Calculated properties

When C11H8BrN3O (No. 2) is calculated with r2SCAN+rVV10, the hole mass (at 13° from [111]) is 2.7 m_e, the hole mass (at 18° from [1−10]) is 4.9 m_e and the hole mass (at 6° from [01−1]) is 11 m_e.

We ran DFT-r2SCAN on Li2Sr4Al2Ta2ON8 (No. 14) and found that its hole mass (along b) is 1.7 m_e, its hole mass (normal to the ab plane) is 2.1 m_e and its hole mass (along a) is 5.2 m_e.

When lead hexafluorosilicate (PbSiF6) (No. 166) is calculated with DFT-r2SCAN, the hole mass (in the ab plane) is 2.7 m_e and the hole mass (along c) is 1.1 m_e.

We ran DFT-r2SCAN on Cs2RuCl2F4 (No. 69) and found that its hole mass (along a) is 5.5 m_e and its hole mass (along c) is 5.7 m_e.

When strontium platinum osmium oxide (SrPtOsO6) (No. 149) is calculated with DFT-r2SCAN, the hole mass (in the ab plane) is 5.4 m_e and the hole mass (along c) is 7.2 m_e.

We ran r2SCAN+rVV10 on C18H14N2O2S2 (No. 14) and found that its hole mass (at 9° from a) is 3.9 m_e and its hole mass (at 9° from the normal to the ab plane) is 12 m_e.

We ran r2SCAN+rVV10 on KAgB2Br8 (No. 148) and found that its hole mass (in the ab plane) is 2.0 m_e and its hole mass (along c) is 9.1 m_e.

We ran DFT-r2SCAN on Na4HfO4 (P-1) and found that its hole mass (at 28° from [1−10]) is 11 m_e, its hole mass (at 14° from [110]) is 15 m_e and its hole mass (at 5° from [01−1]) is 30 m_e.

When La6TiGe2S14 (No. 143) is calculated with DFT-r2SCAN, the hole mass (in the ab plane) is 45 m_e.

When silver orthosilicate (Ag4SiO4) (No. 86) is calculated with DFT-r2SCAN, the hole mass (in the ab plane) is 1.2 m_e and the hole mass (along c) is 1.7 m_e.

We ran r2SCAN+U on La2CuCoO6 (R-3) and found that its hole mass (in the ab plane) is 0.65 m_e and its hole mass (along c) is 0.71 m_e.

When NiMn2(PO4)3 (No. 5) is calculated with r2SCAN+U, the hole mass (along c) is 1.6 m_e and the hole mass (along b) is 2.2 m_e.

We ran r2SCAN+rVV10 on Li3PoO3(OH) (No. 11) and found that its hole mass (normal to the ab plane) is 1.3 m_e, its hole mass (along a) is 3.9 m_e and its hole mass (along b) is 4.2 m_e.

We ran r2SCAN+rVV10 on C36H34O4 (No. 2) and found that its hole mass (at 32° from [101]) is 2.0 m_e and its hole mass (at 15° from [10−1]) is 14 m_e.

When sodium barium osmium oxide (NaBa3OsO6) (No. 167) is calculated with DFT-r2SCAN, the hole mass (in the ab plane) is 16 m_e and the hole mass (along c) is 14 m_e.

We ran DFT-r2SCAN on ScHS (No. 187) and found that its hole mass (in the ab plane) is 0.12 m_e and its hole mass (along c) is 0.93 m_e.

We ran r2SCAN+rVV10 on C16H12Br2F2S2 (No. 2) and found that its hole mass (at 4° from b) is 3.1 m_e, its hole mass (at 14° from the normal to the bc plane) is 7.9 m_e and its hole mass (at 3° from the normal to the ab plane) is 19 m_e.

When cesium rubidium palladium fluoride (CsRbPdF4) (No. 47) is calculated with DFT-r2SCAN, the hole mass (along a) is 0.76 m_e.

We ran r2SCAN+rVV10 on rubidium samarium mercury telluride (RbSmHgTe3) (No. 63) and found that its hole mass (along a) is 0.18 m_e, its hole mass (along c) is 1.2 m_e and its hole mass (along b) is 1.6 m_e.

When K2Pt(H2O2)(CN)4 (No. 15) is calculated with DFT-r2SCAN, the hole mass (along c) is 0.18 m_e.

We ran r2SCAN+rVV10 on P4N4Br8 (P42/n) and found that its hole mass (in the ab plane) is 15 m_e and its hole mass (along c) is 26 m_e.

We ran r2SCAN+U on sodium calcium iron oxide (Na2CaFeO4) (No. 82) and found that its hole mass (in the ab plane) is 15 m_e.

When SnSbO2Br (Cmcm) is calculated with DFT-r2SCAN, the hole mass (along c) is 0.57 m_e, the hole mass (along a) is 0.85 m_e and the hole mass (along b) is 2.9 m_e.

When barium hexafluoroarsenate (Ba(AsF6)2) (No. 1) is calculated with r2SCAN+rVV10, the hole mass (at 7° from c) is 18 m_e.